Calculated properties

Q: What does DFT (PBEsol) give for alpha-LiBi (+0.8% strain applied along the [100] axis)?
A: The maximum distance from Li to its first-shell neighbors is 3.356 Å.

Task: estimate the r2SCAN+D3(BJ) result for Al4PAs3 in Pmm2 (+2.25% biaxial strain in the (001) plane, other dimensions held).
Answer: mh* (harmonic average over directions) 0.274 m_0

Q: What does RPBE give for orthorhombic AuPb2Ge2 (gold lead germanide) in Aea2, No. 41?
A: The mean density of states in a window of roughly ±0.2 eV centred on EF is 0.446 states/eV per atom.

Q: What does PET-OMat-S (machine-learned potential) give for monoclinic ordered Hf0.6Zr0.4C in C2/m, No. 12 (-1.6% strain applied along the [001] axis)?
A: The elastic strain energy is 3.693 meV per atom and the axial stress under uniaxial loading (tensile positive) is -5.862 GPa.

Task: estimate the r2SCAN meta-GGA result for trigonal ordered Ta0.5Nb0.5N in P3m1, No. 156 (P = 5 GPa).
Answer: volume per atom 12.8 Å^3/atom

Task: estimate the r2SCAN+D3(BJ) result for wurtzite CuI in P63mc.
Answer: heat of formation -0.34 eV atom⁻¹
Experimentally, CuI (marshite, F-43m) has a formation enthalpy of -67.8 kJ/mol (298 K).

Q: What does optB88-vdW give for trigonal ordered In0.25Ga0.75Se0.5S0.5 in P3m1, No. 156?
A: The elastic stiffness c13 is 12.50 GPa, the elastic stiffness c33 is 41.06 GPa and the elastic stiffness c44 is 8.75 GPa.

Task: estimate the DFT (PBEsol) result for a sheet of NbOTe (remark: doubtful).
Answer: electron work function 4.47 eV